DFT results

Q: What does ωB97M-V//ωB97X-D3(BJ) give for gaseous Pd(CO) (name: carbonylpalladium)?
A: The Pd(5s) character of the attached electron's orbital at the anion's equilibrium geometry is 54 %, the C(2s) character of the attached electron's orbital at the anion's equilibrium geometry is 6 %, the fraction of the relaxed anion's excess-electron orbital outside the occupied free-atom shells is 36 % and the RMS radius of the excess-electron orbital in the relaxed anion is 2.7 angstrom.